{"compound": "BaIn2Ir", "space_group": "Cmcm, #63", "system": "r2SCAN structure, axes a < c < b", "method": "r2SCAN + Boltzmann transport with a constant relaxation time", "remark": "this method missed its lab check on Hall coefficients for a constant mean free path; a component's sign depends on the scattering that is assumed; so anisotropic that a polycrystal's value can lie far from the mean", "ordinary R_H at 295 K (H ∥ a, low-field limit, negative if electron-like) [×10⁻¹⁰ m³/C]": 0.963, "normal Hall coefficient at 295 K (low field along b, negative for n-type conduction) [×10⁻¹⁰ m³/C]": 4.59, "ordinary part of the weak-field Hall coefficient at 295 K for H//c (R_H < 0 if electron-like) [×10⁻¹⁰ m³/C]": 3.80, "ordinary ⟨R_H⟩ (295 K, B → 0, orientation average) [×10⁻¹⁰ m³/C]": 3.12}
{"compound": "the gas-phase reaction Cu(guan) → Cu + guan", "system": "guan: N,N'-diisopropyl-2-dimethylamidoguanidinato", "method": "PBE0-D3(BJ)", "shortest Cu-N distance to the leaving ligand in the reactant [angstrom]": 1.994, "longest Cu–N distance to the leaving group in the reactant [angstrom]": 1.997, "total Mayer-Wiberg bond order to the leaving ligand": 0.68, "net charge on the dissociating ligand in the undissociated reactant from Bader analysis [e]": -0.55, "vertical electronic dissociation energy (unrelaxed fragments) [kJ/mol]": 313}
{"compound": "4H-SiC", "space_group": "P63mc", "system": "P on Si's site, 4H polytype, quasi-cubic (k) Si site, charge +1, no free-carrier scattering, 1e20 defects/cm³, 300 K, relaxation-time approximation", "method": "HSE06 (partly with r2SCAN force constants) + T-matrix and Boltzmann transport", "remark": "the same calculation in r2SCAN missed its lab check on dopants that give free carriers; the defect's scattering is probably a little low", "phonon frequency at 50% thermal conductivity accumulation [THz]": 4.8, "phonon mean free path ℓ at which the normalised accumulated κ is 50% [nm]": 1000}
{"compound": "gas-phase ligand exchange Ru(C2H5)Cp(CO)2 + SiH3N(CH3)2 → Ru(N(CH3)2)Cp(CO)2 + SiH3CH2CH3", "method": "transition-state theory with Eckart tunneling on ωB97M-V//ωB97X-D3(BJ)", "remark": "not checked against measurements; part of the path wasn't followed, so the barrier may be higher", "log10 P_rxn (per collision, T = 100 °C, high-pressure limit)": -42.4, "log10 P_rxn (per collision, T = 200 °C, high-pressure limit)": -35.0, "log10 P_rxn (per collision, T = 300 °C, high-pressure limit)": -30.1, "log10 P_rxn (per collision, T = 400 °C, high-pressure limit)": -26.7}
{"compound": "amorphous Al2O3 on amorphous InGaZnO4", "system": "Al atom (bonded to 4 O at 1.77 to 1.96 Å and 1 F at 1.78 Å; bonded to the added F; 3.3 Å into the amorphous Al2O3 from the interface) at an O vacancy with added 2 F (charge 0; 5.6 Å into the amorphous Al2O3 from the interface) in a stack", "method": "r2SCAN ΔSCF on HSE06 geometries", "remark": "atoms' shifts narrowly missed their lab check; one small model of the interface; the frozen core made Al's shifts 12% off in test molecules", "Al 2p chemical shift relative to the same atom in the absence of the defect [eV]": 0.49}
{"compound": "third transition state in the aqueous cleavage of the Si-N bond of SiH(NH2)2-NHSiH3 (a cluster model of hydrogen-rich nitride or polysilazane) by HF2⁻", "system": "3 further explicit waters, etchant at 1 mol/L, associative path; at this point: H transfer", "method": "ωB97M-V/SMD//B3LYP-D4", "WBI of the Si–N bond to the leaving group": 0.48, "intrinsic atomic orbital partial charge on the central silicon atom [e]": 1.58, "q_IAO(leaving N) [e]": -1.03}
{"compound": "clean Si(001) 2×1", "system": "reaction NH3(g) → NH2* + H* (dissociative adsorption; NH2 goes to the Si atom and H to the Ge atom) at the two atoms of one dimer (bare Si and bare Ge), 2.36 nm² cell", "method": "r2SCAN+rVV10", "remark": "this method missed its lab check on barriers", "barrier height referenced to the adsorbed state [eV]": 1.21, "ΔE_TS with reactants at infinite separation as reference [eV]": -0.48, "reverse barrier [eV]": 1.48}
{"compound": "the gas-phase dissociative electron attachment e⁻ + B(SiH3)3 → B(SiH3)2⁻ + SiH3", "method": "PBE0-D3(BJ)//ωB97X-D3(BJ)", "remark": "not checked against measurements", "thermochemical onset at 0 K [eV]": 1.69}
{"compound": "Cu", "space_group": "Fm-3m", "system": "adsorbed atomic N on the (100) surface, unreconstructed, with the step along [011], on the vicinal (9 -1 1) surface with terraces 11.4 Å wide, one N per 7.6 Å of step, with N at the step, bonded to 2 Cu of the step's edge and 1 Cu of the step's foot", "method": "GGA-PBEsol", "Δz above the unrelaxed step-edge atoms [angstrom]": 0.18, "lateral position relative to the bulk-terminated step edge (lower-terrace side positive) [angstrom]": 1.06, "d_min(N-Cu) [angstrom]": 1.80}
{"compound": "amorphous Si3N4 film surface with NH2 and NH site densities of 4.3 and 4.3 nm⁻², respectively", "system": "p-toluidine adsorbed, 1.16 nm² cell", "method": "transition-state theory on optB88-vdW//r2SCAN+rVV10", "remark": "not checked against measurements; one patch of a glass that a learned potential made; the slab has a lower form", "E_a(molecular desorption, 250 °C) in the Arrhenius rate law [eV]": 0.87, "log10 of the molecular desorption rate constant in s⁻¹ at 150 °C": 7.6, "log10 of the molecular desorption rate constant in s⁻¹ at 250 °C": 9.6, "log10 of the molecular desorption rate constant in s⁻¹ at 350 °C": 10.9, "log10 of the molecular desorption rate constant in s⁻¹ at 450 °C": 11.8}
{"compound": "one Mo atom on defect-free freestanding single-layer 1T-PtSe2", "system": "where it lands", "method": "r2SCAN+rVV10", "remark": "this method missed its lab check", "d_⊥ from the sheet mid-plane [angstrom]": 2.91}
{"compound": "conversion of adsorbed AlI3 and adsorbed ScI3 into adsorbed AlI4 and adsorbed ScI2 on Al/Sc-terminated Al3Sc(111)", "method": "rev-vdW-DF2", "remark": "this method puts whole depositions too far uphill", "ΔE of reaction with adsorbates at infinite separation [eV]": 1.68}
{"compound": "a-GaZnO (Ga:Zn = 1:2)", "system": "Zn atom (bonded to 4 O; 3.98 Å from the defect) at interstitial H (charge -1; as a hydroxyl; nearest metals Ga at 2.3 Å, Zn at 2.4 Å, Ga at 2.7 Å, Ga at 2.8 Å and Zn at 2.9 Å)", "method": "r²SCAN", "remark": "such values missed their lab check; a learned potential made the glass; metals trap two of the electrons, and in HSE06 such forms are almost never as stable as charge +1", "zinc-67 quadrupolar coupling C_Q [MHz]": 16.1, "electric field gradient asymmetry parameter": 0.53}
{"compound": "AlGeLa", "space_group": "I41md, #109", "system": "r2SCAN structure", "method": "r²SCAN", "⟨v_F⟩ [×10⁵ m/s]": 4.57}
{"compound": "rutile GeO2", "space_group": "P42/mnm", "system": "Nb on Ge's site, charge +1, atom: Ge with 6 O at 1.85 to 1.91 Å, 2.9 Å from the defect", "method": "r²SCAN", "Ge Bader charge q (ground state) [e]": 2.59, "Δq_Bader(Ge) relative to the pristine bulk [e]": 0.01}
{"compound": "unsaturated Si bond (backing atoms Ge, Ge, O) in the vicinity of the boundary between HfO2/SiO2 and Si0.75Ge0.25(001) constrained to the Si in-plane lattice parameter", "system": "0.4 Å into the Si0.75Ge0.25 from interface 4, the lower (001) face of Si0.75Ge0.25 against SiO2, total charge 0, reaction: Si-H → bare Si + H in a nearby bond", "method": "HISS + transition-state theory with a kT/h prefactor", "remark": "one path at one site in one model; the bonds that change differ from those named; the same calculation in HSE06 missed its lab check", "log10 k_f (k_f in s⁻¹, ZPE-corrected) at 125 °C": -26.6, "log10 k_f (k_f in s⁻¹, ZPE-corrected) at 400 °C": -10.2, "base-10 logarithm of the reverse rate constant (s⁻¹) including zero-point energy at 125 °C": -2.8, "base-10 logarithm of the reverse rate constant (s⁻¹) including zero-point energy at 400 °C": 3.8}
{"compound": "the gas-phase dissociative electron attachment e⁻ + AlH3(C2H4) → AlH3⁻ + C2H4", "method": "r2SCAN-D4//ωB97X-D3(BJ)", "remark": "not checked against measurements", "thermochemical onset at 0 K [eV]": -0.06}
{"compound": "interstitial O at the coincidence interface of NiAl(110) with two sheets of graphene", "system": "one solute atom per 1.04 nm², matched at 9:20 surface cells, rotated by 30°, graphene strained by 0.8% and -1.2%", "method": "r2SCAN+rVV10", "remark": "the same calculation in r2SCAN missed its lab check; an idealized interface, with no sites tried inside the graphene", "per-solute change in Griffith work of fracture with the solute retained on the graphene surface (Rice-Wang theory, negative if embrittling) [eV]": 4.23, "change in the work of separation per area (solute on the graphene fracture surface) [J/m²]": 0.65}
{"compound": "alpha-quartz SiO2", "space_group": "P3221", "system": "Al on Si's site next to C on Si's site, charge 0, spin 1/2, about C1 symmetry, nucleus: O with 1 Si at 1.66 Å, with the most spin", "method": "PBEsol on HSE06 geometries", "isotropic hyperfine parameter a for ¹⁷O [MHz]": -21.2, "A_dip(¹⁷O) (A∥ = A_iso + 2A_dip) [MHz]": -119, "electric quadrupole interaction constant eQV_zz/h of O-17 [MHz]": -13.6, "Voronoi spin population of the atom [electrons]": 0.824}
{"compound": "SiHCl(ads) → SiH(ads) + Cl(ads) on Si-terminated NbSi2(10-12)", "method": "harmonic transition-state theory on rev-vdW-DF2", "remark": "this method missed its lab check on barriers; the saddle is mainly another motion than the bond's breaking", "log10(k_f/s⁻¹) at 200 °C": 8.6, "log10(k_f/s⁻¹) at 300 °C": 9.3, "log10(k_f/s⁻¹) at 400 °C": 9.8, "log10 k_b (s⁻¹ per site, unit coverages) at 300 °C": 5.1}
{"compound": "gas-phase reaction Co(acac)(C4H6) → Co(C4H6) + acac", "system": "C4H6: butadiene, acac: acetylacetonato", "method": "CCSD(T)//PBE0-D3(BJ)", "remark": "not checked against measurements; a ground state's spin is unsure; a large T1 diagnostic", "bond strength as the dissociation enthalpy at T = 298 K [kJ/mol]": 451.7}
{"compound": "monoclinic HfO2", "space_group": "P21/c, #14", "system": "selenium substitutional on oxygen (Se_{O}), on the O site with 3 Hf neighbours at a mean 2.08 Å, net spin 1 μB at charge +3 and 0 μB at charge +2", "method": "HSE", "remark": "it has rearranged away from the named sites; one charge is never the lowest (negative U)", "ε(+2/+3) − E_v [eV]": 1.24, "E_c − ε(+2/+3) [eV]": 4.48}
{"compound": "Ru(0001) with a quarter monolayer of atomic oxygen adsorbed at hcp hollows in a (2×2) arrangement", "system": "Zn atom (in C2H5Zn; bonded to C, and to 3 Ru of the surface) of the adsorbed product of the step ZnEt2 → ZnEt* + Et*, coverage 0.99 per nm²", "method": "r2SCAN on r2SCAN+rVV10 geometries", "remark": "the product may have lower forms", "ground-state q_Bader(Zn) [e]": 0.55, "QTAIM charge of Zn in the presence of the core hole, including the hole's charge [e]": 0.84, "ΔN_Bader of the adsorbate (core-hole state minus ground state, overestimates charge transfer)": 0.75}
{"compound": "2L-HfSe2 (antiparallel, AbC AcB → AbC BaC sliding)", "system": "at +4% biaxial strain, sites lettered from the bottom, anions in capitals", "method": "LDA", "remark": "not checked against measurements", "lattice constant (fixed at the monolayer value under this strain) [angstrom]": 3.821, "change in the vacuum-to-vacuum electric potential difference, top minus bottom [mV]": -126.7, "switchable 2D sheet polarization (half the size of the change in dipole per area normal to the plane) [pC/m]": 0.561, "activation energy for interlayer sliding [meV per unit cell]": 12.89, "lateral sliding barrier divided by the in-plane cell area [meV/Å²]": 1.019, "ideal interlayer shear strength [MPa]": 235}
{"compound": "β-Ga2O3", "space_group": "C2/m", "system": "vacancy of Ga, charge -1, spin 1, on the Ga site with 4 O at a mean 1.84 Å, about C2h symmetry, nucleus: Ga with 6 O at 1.93 to 2.10 Å, 3.47 Å from the atom with the most spin, mean of 2 alike", "method": "HSE", "⁶⁹Ga quadrupole coupling constant [MHz]": 12.8, "asymmetry parameter η": 0.12, "Voronoi spin population of the atom [electrons]": -0.001}
{"compound": "α-Ge", "system": "substitutional arsenic dopant (As_{Ge}), charge +1, no free-carrier scattering", "method": "HSE06 (partly with r2SCAN force constants) + T-matrix and Boltzmann transport", "remark": "the same calculation in r2SCAN missed its lab check on dopants that give free carriers", "critical defect density n_c for a 10% loss of lattice thermal conductivity (LTC) at 300 K [per cm³]": 3.2e+20}
{"compound": "gas-phase reaction ZrI4 + H2O → ZrI3(OH) + HI", "method": "ωB97M-V//PBE0-D3(BJ)", "remark": "not checked against measurements; the barrier from the reactants' complex may be much higher", "enthalpy of activation at 298 K (one step, relative to separated reactants) [kJ/mol]": 19.1, "one-step Gibbs activation energy at 298 K and 1 bar with respect to the free reactants [kJ/mol]": 57, "one-step Gibbs activation energy at 500 K and 1 bar with respect to the free reactants [kJ/mol]": 84, "one-step Gibbs activation energy at 700 K and 1 bar with respect to the free reactants [kJ/mol]": 109}
{"compound": "a shorted capacitor of tetragonal (P4mm) PbTiO3 (001) between Pt(001) electrodes", "system": "17 cation planes thick, ending in TiO2, fcc Pt strained to fit the film, abrupt single-domain model", "method": "LDA on r2SCAN+rVV10 geometries", "remark": "the same calculation in HSE06 missed its lab check; a band edge may be pinned at the Fermi level", "Φ_n (P pointing away from the interface) [eV]": 0.59, "n-type SBH (polarization into the interface) [eV]": 0.11, "hole Schottky barrier height with polarization pointing away from the interface [eV]": 1.02, "hole barrier height for polarization directed toward the interface [eV]": 1.51}
{"compound": "decomposition of adsorbed PF to F and P adatoms on the Si-terminated (10-11) face of hexagonal-phase MoSi2", "method": "RPBE//rev-vdW-DF2", "E_a from the adsorbed reactant [eV]": 0.51}
{"compound": "α-GaN", "system": "gallium-on-nitrogen antisite defect (Ga_{N}), charge -2, atom: Ga with 4 Ga at 2.18 Å, part of the defect", "method": "r2SCAN ΔSCF", "remark": "such values missed their lab check, which had only other elements", "Ga 2p core-level shift relative to the perfect crystal [eV]": -3.42, "initial-state contribution to the Ga 2p core-level shift relative to the perfect crystal [eV]": -2.08, "ΔE_B(Ga 2p) due to final-state effects (vs. the pristine host) [eV]": -1.34}
{"compound": "Ta2N", "space_group": "P-31m", "system": "O trapped at a vacancy of N, the lowest of the inequivalent N sites, O next to 6 Ta, including the vacancy's formation, O taken from O2 gas, removed N referred to the pure element", "method": "PBEsol on rescaled r2SCAN geometries", "remark": "not checked against measurements", "solution energy without ZPE correction [eV]": -0.17, "solution energy E_sol with r²SCAN ZPE [eV]": -0.14}
{"compound": "gaseous Sb(OH)", "system": "name: hydroxoantimony", "method": "ωB97M-V//ωB97X-D3(BJ)", "Sb 5p character of the orbital vacated on vertical ionization [%]": 87, "O 2p character of the orbital vacated on vertical ionization [%]": 12, "RMS radius of the orbital vacated by vertical ionization [angstrom]": 1.7}